Calculated properties

crystal & space group & system & theory & remark & result \\
\hline
wolfram & No. 229 & interstitial N diffusion & PBEsol on rescaled r²SCAN geometries & the same calculation in r2SCAN missed its lab check on diffusivities & Em (3D diffusion, without ZPE) 0.78 eV; migration energy Em for three-dimensional diffusion including r2SCAN ZPE 0.76 eV \\
ScAl & Pm-3m & O migration by the interstitial mechanism & r²SCAN+rVV10 on rescaled r²SCAN geometries & not checked against measurements & Em (3D diffusion, without ZPE) 2.35 eV; migration energy Em for three-dimensional diffusion including r2SCAN ZPE 2.34 eV \\
titanium monoaluminide & No. 123 & interstitial F diffusion & RPBE on rescaled r²SCAN geometries & not checked against measurements; run without spin, though r2SCAN would give the crystal moments & Em (3D diffusion, without ZPE) 0.54 eV; migration energy Em for three-dimensional diffusion including r2SCAN ZPE 0.53 eV \\
iridium & No. 225 & interstitial O diffusion & r²SCAN & this method missed its lab check on diffusivities & Em (3D diffusion, without ZPE) 2.54 eV; activation barrier for 3D migration including zero-point vibrational energy 2.49 eV \\
titanium monocarbide & No. 225 & interstitial B diffusion & r²SCAN & not checked against measurements & Em (3D diffusion, without ZPE) 1.28 eV; activation barrier for 3D migration including zero-point vibrational energy 1.29 eV \\
nickel monosilicide & No. 62 & interstitial Cl diffusion, at the energy minimum Cl displaces one Si atom and sits on its lattice site & PBEsol on rescaled r²SCAN geometries & not checked against measurements; the small cell strains the interstitial, raising its energy; the small cell strains the saddle, raising its energy; an unconverged hop may be higher; a lower path may have been missed; reaching this path from the most stable site may cost more & Em (3D diffusion, without ZPE) 1.44 eV; migration energy Em for three-dimensional diffusion including r2SCAN ZPE 1.44 eV \\
cobalt metal & No. 194 & interstitial B diffusion, ferromagnetic state & PBEsol on rescaled RPBE geometries & the same calculation in RPBE missed its lab check on diffusivities & Em (3D diffusion, without ZPE) 1.32 eV; energy barrier to diffusion in 3D with zero-point vibrational energy from RPBE 1.28 eV \\
trinickel aluminide & No. 221 & interstitial H diffusion & PBEsol on rescaled r²SCAN geometries & not checked against measurements; run without spin, though r2SCAN would give the crystal moments & Em (3D diffusion, without ZPE) 1.19 eV; migration energy Em for three-dimensional diffusion including r2SCAN ZPE 1.24 eV \\
dititanium nitride & No. 136 & interstitial O diffusion & r²SCAN & not checked against measurements & Em (3D diffusion, without ZPE) 3.01 eV; activation barrier for 3D migration including zero-point vibrational energy 3.00 eV \\
elemental silver & No. 225 & interstitial O diffusion & r²SCAN+rVV10 on rescaled r²SCAN geometries & the same calculation in r2SCAN missed its lab check on diffusivities & Em (3D diffusion, without ZPE) 0.54 eV; migration energy Em for three-dimensional diffusion including r2SCAN ZPE 0.53 eV \\
trimolybdenum silicide & No. 223 & interstitial F diffusion & RPBE on rescaled r²SCAN geometries & not checked against measurements & Em (3D diffusion, without ZPE) 0.25 eV; migration energy Em for three-dimensional diffusion including r2SCAN ZPE 0.23 eV \\
tantalum metal & No. 229 & interstitial H diffusion & r²SCAN+rVV10 on rescaled r²SCAN geometries & the same calculation in r2SCAN missed its lab check on activation energies & Em (3D diffusion, without ZPE) 0.19 eV; migration energy Em for three-dimensional diffusion including r2SCAN ZPE 0.15 eV \\
nickel & No. 225 & interstitial N diffusion, ferromagnetic state & RPBE & this method missed its lab check on diffusivities & Em (3D diffusion, without ZPE) 1.25 eV; activation barrier for 3D migration including zero-point vibrational energy 1.23 eV \\
purple gold & No. 225 & interstitial H diffusion & RPBE on rescaled r²SCAN geometries & not checked against measurements & Em (3D diffusion, without ZPE) 0.09 eV; migration energy Em for three-dimensional diffusion including r2SCAN ZPE 0.04 eV \\
IrAl & Pm-3m & O migration by the interstitial mechanism & r²SCAN & not checked against measurements; the real crystal is probably full of vacancies, unlike this ideal one & Em (3D diffusion, without ZPE) 0.23 eV; activation barrier for 3D migration including zero-point vibrational energy 0.20 eV \\
NbC & Fm-3m & H migration by the interstitial mechanism & RPBE on rescaled r²SCAN geometries & not checked against measurements; the barrier differs much at the rougher settings that chose the path & Em (3D diffusion, without ZPE) 0.45 eV; migration energy Em for three-dimensional diffusion including r2SCAN ZPE 0.31 eV \\
titanium & No. 194 & interstitial N diffusion & r²SCAN+rVV10 on rescaled r²SCAN geometries & the same calculation in r2SCAN missed its lab check on diffusivities & Em (3D diffusion, without ZPE) 2.53 eV; migration energy Em for three-dimensional diffusion including r2SCAN ZPE 2.49 eV \\
copper dialuminide & No. 140 & interstitial C diffusion & RPBE on rescaled r²SCAN geometries & not checked against measurements & Em (3D diffusion, without ZPE) 1.82 eV; migration energy Em for three-dimensional diffusion including r2SCAN ZPE 1.79 eV \\
Rh & Fm-3m & O migration by the interstitial mechanism & r²SCAN+rVV10 on rescaled r²SCAN geometries & the same calculation in r2SCAN missed its lab check on diffusivities & Em (3D diffusion, without ZPE) 1.56 eV; migration energy Em for three-dimensional diffusion including r2SCAN ZPE 1.52 eV \\
platinum dialuminide & No. 225 & interstitial H diffusion & RPBE on rescaled r²SCAN geometries & not checked against measurements & Em (3D diffusion, without ZPE) 0.25 eV \\
osmium & No. 194 & interstitial O diffusion & r²SCAN & this method missed its lab check on diffusivities; reaching this path from the most stable site may cost more & Em (3D diffusion, without ZPE) 2.33 eV; activation barrier for 3D migration including zero-point vibrational energy 2.28 eV \\
RuSi & Pm-3m & C migration by the interstitial mechanism & PBEsol on rescaled r²SCAN geometries & not checked against measurements & Em (3D diffusion, without ZPE) 1.56 eV; migration energy Em for three-dimensional diffusion including r2SCAN ZPE 1.53 eV \\
copper & No. 225 & interstitial He diffusion & RPBE on rescaled r²SCAN geometries & not checked against measurements & Em (3D diffusion, without ZPE) 0.06 eV; migration energy Em for three-dimensional diffusion including r2SCAN ZPE 0.04 eV \\
molybdenum & No. 229 & interstitial He diffusion & PBEsol on rescaled r²SCAN geometries & not checked against measurements & Em (3D diffusion, without ZPE) 0.07 eV; migration energy Em for three-dimensional diffusion including r2SCAN ZPE 0.06 eV \\
Ni3Si & Pm-3m & N migration by the interstitial mechanism & PBEsol on rescaled r²SCAN geometries & not checked against measurements; reaching this path from the most stable site may cost more & Em (3D diffusion, without ZPE) 1.35 eV; migration energy Em for three-dimensional diffusion including r2SCAN ZPE 1.31 eV \\
scandium trialuminide & No. 221 & interstitial Ar diffusion, at the energy minimum Ar displaces one Al atom and sits on its lattice site & PBEsol on rescaled r²SCAN geometries & not checked against measurements; the small cell strains the interstitial, raising its energy & Em (3D diffusion, without ZPE) 1.46 eV; migration energy Em for three-dimensional diffusion including r2SCAN ZPE 1.47 eV \\
Zr & P63/mmc & N migration by the interstitial mechanism & PBEsol on rescaled r²SCAN geometries & the same calculation in r2SCAN missed its lab check on diffusivities & Em (3D diffusion, without ZPE) 2.46 eV; migration energy Em for three-dimensional diffusion including r2SCAN ZPE 2.45 eV \\
Ti2AlC & No. 194 & interstitial O diffusion & RPBE on rescaled r²SCAN geometries & not checked against measurements; reaching this path from the most stable site may cost more & Em (3D diffusion, without ZPE) 4.11 eV; migration energy Em for three-dimensional diffusion including r2SCAN ZPE 4.12 eV \\
zirconium boride & No. 191 & interstitial H diffusion & RPBE on rescaled r²SCAN geometries & not checked against measurements & Em (3D diffusion, without ZPE) 1.07 eV; migration energy Em for three-dimensional diffusion including r2SCAN ZPE 1.02 eV \\
Mo3Al & No. 223 & interstitial Cl diffusion & r²SCAN+rVV10 on rescaled r²SCAN geometries & not checked against measurements & Em (3D diffusion, without ZPE) 0.31 eV; migration energy Em for three-dimensional diffusion including r2SCAN ZPE 0.30 eV \\
nickel monoaluminide & No. 221 & interstitial C diffusion & r²SCAN & not checked against measurements & Em (3D diffusion, without ZPE) 0.41 eV; activation barrier for 3D migration including zero-point vibrational energy 0.38 eV \\
ruthenium monoaluminide & No. 221 & interstitial F diffusion & RPBE on rescaled r²SCAN geometries & not checked against measurements & Em (3D diffusion, without ZPE) 0.12 eV; migration energy Em for three-dimensional diffusion including r2SCAN ZPE 0.11 eV \\